* reduced-density amorphous InGaZnO$_{4}$ (ρ = 4.75 g cm⁻³), O atom (of a hydroxyl; neighbours In at 2.23 Å (which has 5 O), In at 2.26 Å (5 O), Zn at 2.37 Å (4 O); H at 0.966 Å; 0.97 Å from the defect) at interstitial H (charge +1; as a hydroxyl; nearest metals In at 2.7 Å, In at 2.8 Å, Zn at 2.9 Å, In at 3.2 Å and In at 3.6 Å): HSE06 ΔSCF on r2SCAN geometries (remark: a learned potential made the glass; includes a lasting rearrangement of the glass; without the cell's charged background, about 0.2 eV higher per unit of positive charge) ΔE$_{B}$(O 1s) with respect to the pristine-film O average 1.96 eV